Calculated properties

AlScN2 (I4_1/amd); AM05; calculated lowest direct bandgap 0.918 eV
WF3 (C2/m), +2.4% biaxial strain in the (001) plane; HSE06; calculated lowest direct bandgap 1.114 eV
cinnabar (HgS), +1.5% [0001]/[1-100] shear strain; HISS; calculated lowest direct bandgap 3.017 eV [experiment: unstrained HgS (red HgS, P3121): band gap 2.1 eV]
dreyerite (VBiO4), +1.6% isotropic strain within the (001) plane; HISS; calculated lowest direct bandgap 4.416 eV